DFT results

Q: What does r²SCAN+rVV10 give for a c-HfO2 (100) slab in vacuum (Fm-3m, 4 cation layers) (bare) (remark: not checked against measurements; the film left that phase as it relaxed, and what it became depends on the search)?
A: The half the slab's total excess 2D stress along the 5.04 Å lattice vector (tensile positive) is 0.18 N/m, the half the slab's total excess 2D stress perpendicular to the 5.04 Å lattice vector (tensile positive) is 0.17 N/m and the absolute in-plane excess shear stress per surface parallel to the 5.04 Å cell edge is 5.71 N/m.

Task: estimate the PBEsol on r²SCAN+rVV10 geometries result for an MFM capacitor at V = 0 (film: Pca21 Hf0.5Zr0.5O2 (001), both electrodes: WN (0001) with W termination) (8 cation planes thick, ordered alloy, NiAs-type WN strained to fit the film, abrupt single-domain model, polarization counted from cubic fluorite) (remark: the same calculation in r2SCAN+rVV10 missed its lab check; the electrode is strained by up to 7.2%; includes any change in the interface's bonding).
Answer: electron barrier change ΔΦn upon polarization switching (away from the electrode minus toward it) 0.06 eV

Q: What does r²SCAN+rVV10 give for a Cl atom (in Cl3Ti; bonded to Ti, and to 2 Mo of the surface; Cl-Ti 2.48 Å, Cl-surface Mo 2.61 Å) of the adsorbed product of the step TiCl4 → TiCl3* + Cl* on Mo(110) (clean surface) (coverage 0.89 per nm²) (remark: the product may have lower forms)?
A: The vertical distance above the highest heavy atom of the adsorbate-free surface is 2.2 Å.

Task: estimate the scalar-relativistic Hartree-Fock result for a two-atom system of uncharged Li and Zn in free space (lowest electronic state found, relative to the separate atoms) (remark: not checked against measurements).
Answer: interaction energy at a separation of 2.2 Å 0.731 eV, interaction energy at a separation of 2.4 Å 0.395 eV and interaction energy at a separation of 2.6 Å 0.212 eV

Task: estimate the HSE06 on r²SCAN geometries result for an In atom (bonded to 6 O; 3.69 Å from the defect) at interstitial H (charge -1; as H on metal; nearest metals Ga at 1.6 Å, In at 2.1 Å, Ga at 2.9 Å, Ga at 3.3 Å and Ga at 3.7 Å) in amorphous In-Ga-Zn oxide (In:Ga:Zn = 2:1:1) (remark: such values missed their lab check, which had only other elements; a learned potential made the glass; usually not the lowest form at this charge; includes a lasting rearrangement of the glass; the sign means little, as η is near 1).
Answer: ¹¹⁵In quadrupolar coupling constant C_Q 79 MHz

Task: estimate the r²SCAN on r²SCAN+rVV10 geometries result for a surface O atom (bonded to H and Si, and to Hf of the adsorbate; donating an H bond to O; level with the adsorbate-free surface's top heavy atom) beside intact adsorbed HfBr4 on (2×1)-reconstructed Si(100) surface with one Si–OH and one Si–H per dimer, all Si–OH on the same side of the row (coverage 0.85 per nm²).
Answer: Bader effective charge of oxygen in the ground state -1.49 e and net Bader charge of the core-ionized oxygen atom, core-hole charge included -0.97 e

Task: estimate the RPBE//r²SCAN+rVV10 result for the reaction Hf(NMe2)4 → Hf(NMe2)3* + NMe2* (Hf(NMe2)4 = tetrakis(dimethylamido)hafnium) on bare C54-TiSi2(001) (1.57 nm² cell) (remark: not checked against measurements; the slab has a lower form).
Answer: ΔE, separated reactants → adsorbed products, annealed surface -0.41 eV

Task: estimate the PBE0-D3(BJ)//ωB97X-D3(BJ) result for electron-impact ion-pair formation from gas-phase B(CF3) giving B⁺ + CF3⁻ (remark: not checked against measurements).
Answer: thermodynamic threshold (T = 0 K) 10.34 eV